First-principles data

| Formula | Case | Functional | Remark | Result |
|---|---|---|---|---|
| freestanding (100)-oriented tetragonal ZrO2 (P42/nmc) thin film with a thickness of 8 cation layers | each surface loses 1 O per 37 Å² cell and gains 2 Cl per O lost, hkl referred to a 3.6 × 3.6 × 5.2 Å cell | r2SCAN+rVV10 | not checked against measurements; the k-mesh can miss a band edge | electron affinity from the bulk CBM, averaged over both surfaces 4.41 eV |
| M-phase (P21/c) Hf0.5Zr0.5O2 (111) film with 10 layers of metal ions and vacuum on both sides | layered order with Hf and Zr each on every other plane, no surface passivation | one-shot HSE06 on r2SCAN+rVV10 orbitals and geometries | not checked against measurements; the k-mesh can miss a band edge | EA (bulk band edge, higher-vacuum-level surface) 2.62 eV; electron affinity from the bulk CBM at the surface with the lower vacuum level 2.57 eV |
| freestanding (101)-oriented HfO2 thin film 8 cation layers thick, cut from the ferroelectric orthorhombic Pca2_1 phase | polar axis along c, under -3% biaxial strain, 1 OH⁻ adsorbed on the positive surface and 1 H⁺ on the negative surface per 34 Å² cell | one-shot HSE06 on r2SCAN+rVV10 orbitals and geometries | not checked against measurements; sensitive to the arrangement of H; the k-mesh can miss a band edge | E_ea relative to the bulk conduction-band edge (positively polarised face) 1.03 eV; E_vac − E_CBM(bulk) at the negative polar face 0.95 eV |